DFT results

Within r2SCAN+rVV10, the etch step (*O)Si(OH)3 + HCOOH(g) → *OH + Si(OCHO)(OH)3(g) (HCOOH breaking the last Si-O back bond; once the site has reacted with 2 H2O) on α-cristobalite SiO2 cut along the (101) plane and hydroxylated to 4.9 Q³ Si–OH groups per nm² (1.63 nm² supercell) (remark: so low a frequency is only rough) is found to have a TS imag. freq. (lower limit) of 66 1/cm.
The etch step (*Si)3SiH + H2O(g) + H2O(g) → (*Si)2SiH(OH) + *SiH + H2O(g) (H2O breaking the Si-Si back bond, with a second H2O as the proton's relay) on Si(111) terminated with one H per outermost Si atom (surface unit cell of 1.15 nm²) was studied in r2SCAN+rVV10, where its lower-bound estimate of the imaginary harmonic frequency at the transition state equals 1097 1/cm.